Calculated properties

Compound & System & Functional & Remark & Segregation energy from a substitutional site in bulk Mo (negative if bound) (most stable site) [eV] \\
\hline
Zr at the Σ9 (221)[1-10] symmetric tilt grain boundary in bcc Mo & one solute atom per 0.89 nm² & DFT-r2SCAN & this method missed its lab check & -1.49 \\
Ru at the coincidence boundary between Mo (110) and TiN (001) & one impurity atom per 0.84 nm², near-coincidence match of 12:10 surface cells, in-plane rotation 26.2°, misfit accommodated by straining TiN -1.9% and -4.1% & DFT-r2SCAN & not checked against measurements; an idealized interface, with no sites tried inside the TiN & -0.84 \\